DFT results

formula & space group & case & theory & remark & specific surface energy [J m⁻²] \\
\hline
orthorhombic Cu2GeSe3 & Imm2 & (010) surface, 17.8 Å film & DFT-PBEsol & doubtful: it includes the strain energy of another functional's geometry & 0.32 \\